r²SCAN+rVV10 run on α-selenium(IV) oxide, (110) slab, outermost layer half a layer of O, subsurface Se finished: outward shift δz of outer O atoms with respect to mid-slab = -0.18 Å
r²SCAN+rVV10 with HSE06 band edges run on zinc-blende indium(III) phosphide (F-43m), W_{In}, at the defect's most favorable μ limit finished: formation energy with the Fermi level at midgap = 2.57 eV
r²SCAN with HSE06 band edges run on NbTaCu6Se8 (F-43m), V_{Cu} finished: acceptor level (0/−1) above E_v = 0.12 eV, acceptor level (0/−1) below E_c = 2.17 eV
r2SCAN run on melilite-type strontium magnesium disilicate, (001) slab, outermost layer 2 Sr, subsurface 2 O finished: position of filled surface states above the valence band edge = 0.15 eV, direction-averaged surface stress (tensile positive) = -1.3 N/m
HSE06 run on AlIn3As4 (P-43m), (210) slab, outermost layer As, subsurface InAl, from the bulk band edges finished: ionization potential = 5.14 eV
r2SCAN run on Zr3Zn3N (Fd-3m), neutral Zn vacancy, site 32e at 0.21 0.21 0.21, Zn-rich finished: formation energy before relaxation = 2.28 eV
RPA+ on HSE06's orbitals run on silicon nitride, oxygen–vacancy pair moving on the nitrogen sublattice, β-phase, q=+2 (remark: At the highest saddle the closed shell isn't the lowest electronic state; this method missed its lab check) finished: migration energy along the [0 0 1] direction = 5.25 eV
r²SCAN with HSE06 band edges run on CaBi2O4 (C2/m), La on Ca's site finished: donor level (+1/0) above E_v = 2.90 eV, donor level (+1/0) below E_c = 0.02 eV